Simulation summary

HSE12 gives cubic BiFr2H6Rb in Fm-3m a calculated Eg of 2.6 eV.
HSE06 hybrid DFT predicts that rhombohedral ordered Ca2NCl0.5I0.5 in R-3m (+2.4% biaxial strain in the (11-20) plane) has a calculated Eg of 3.2 eV.
AM05 predicts that MnCr2S4 in P-1 (on the lattice of MnCr2Se4) has a calculated Eg of 0.5 eV.
r2SCAN+D3(BJ) gives monoclinic InSe (indium monoselenide) in C2/m (+0.75% biaxial strain in the (100) plane) (remark: doubtful: it relaxed to a cell whose proportions differ from the given one's by over 8%) a calculated Eg of 1.3 eV. In experiments on unstrained InSe (phase not stated), the band gap is 1.26 eV.